First-principles data

- K3BeZn2Sb3 (P-62m): r2SCAN volume 30.2 Å³/atom
- Cu2Al (P-62m): r2SCAN formation energy -0.17 eV/atom; vs measured: Cu2Al (phase not stated): formation enthalpy -16.5 kcal/mol (298 K)
- BaPbBr3Cl (P2_1/m): r2SCAN net magnetic moment 0.00 μB/atom
- PbSO4 (P3221): r2SCAN net magnetic moment 0.00 μB/atom
- GaAl2N3 (Cmc2_1): HSE06 formation energy -1.19 eV/atom
- tungsten difluoride dioxide (Fmm2): r2SCAN+rVV10 (remark: without LO-TO splitting) highest zone-center phonon frequency 820 cm-1
- Ca3YS4 (I4/mmm): PBEsol volume 21.6 Å³/atom
- Rb2Ga12Se13 (P1): HSE06 calculated band gap 2.57 eV